LaCeLu2O6 (space group Pmc21, No. 26) was studied in r²SCAN+U, where its formation energy equals -3.9 eV per atom.